Calculated properties

formula & symmetry & method & volume [Å^3/atom] \\
\hline
rhombohedral ErFO & - & DFT (r2SCAN) & 12.6 \\
CsTa13GaTe4 & Pmmm & DFT (r2SCAN) & 22.8 \\
GdHg$_{30}$LiS$_{24}$Se$_8$ & Cm, monoclinic & r²SCAN+rVV10 & 26.4 \\
Cl$_6$N$_3$Nb$_4$Ti$_2$ & C2/m, monoclinic & r²SCAN+D4 & 16.6 \\
HgN$_4$Ti$_5$Zn & P3m1, trigonal & DFT (r2SCAN) & 11.7 \\
Ga$_4$In$_{20}$PdRh$_{11}$Te$_4$ & Amm2, orthorhombic & DFT (r2SCAN) & 20.3 \\
As$_2$CdN$_2$Th$_2$Zn & P4/nmm, tetragonal & r²SCAN+rVV10 & 19.4 \\
ordered BeSe$_{0.25}$S$_{0.75}$ & P6$_3$mc, hexagonal & hybrid DFT (HSE06) & 15.0 \\